Q: What does DFT (r2SCAN) give for Be-substituted R3m InGaZnO4 (Zn-site fraction 6.25%, dopant density 7.7×10²⁰ cm⁻³) (ordered uncharged dopants in a crystal with separate gallium and zinc layers, r2SCAN-optimized lattice of the undoped material, spin-orbit effects ignored) (remark: the same calculation in HSE06 missed its lab check)?
A: The calculated doping-induced change in the separation of the host-like conduction and valence band edges is 0.040 eV.